First-principles data

When Sc2Al in P63/mmc is calculated with r2SCAN, the density is 3.04 g/cm³, the energy above competing phases is -20 meV/atom, the cohesive energy is 4.26 eV/atom and the states at Fermi level is 0.90 per eV per atom.
We ran r2SCAN on NbIrB3 in No. 63 and found that its density is 11.00 g/cm³, its energy above competing phases is 47 meV/atom, its cohesive energy is 6.95 eV/atom and its states at Fermi level is 0.25 per eV per atom.
When Zn2NiTeO6 in No. 15 is calculated with r²SCAN+U, the energy of formation is -1.4 eV/atom.
We ran r²SCAN+rVV10 on BaSb2O4 in C2/m and found that its net moment is 0.0 μB/atom.
When Bi4RhGe5O18 in No. 1 is calculated with r2SCAN (remark: the magnetic order is undecided), the net moment is 0.0 μB/atom.
When CaY2Te3 in P-3m1 is calculated with r²SCAN+rVV10, the density is 5.58 g/cm³, the energy above competing phases is 19 meV/atom, the cohesive energy is 4.74 eV/atom and the states at Fermi level is 0.39 per eV per atom.
When ScZr2N3(103) in No. 71 is calculated with r2SCAN (remark: on (103), N next to Zr, H to N and Zr), the barrier to splitting adsorbed NH3 in r2SCAN is 0.69 eV and the transition-state energy for splitting NH3 in r2SCAN is -0.041 eV.
We ran r²SCAN+rVV10 on trinickel boride(001) in No. 62 (without spin polarization) and found that its work function is 5.1 eV.